formula & symmetry & case & theory & largest local spin magnetic moment μ$_{spin}$ [μB] \\
\hline
Ti$_{2}$Cl$_{3}$Br$_{3}$ & R3, no. 146 & two-dimensional structure, 2L & r2SCAN+rVV10 & 0.892 \\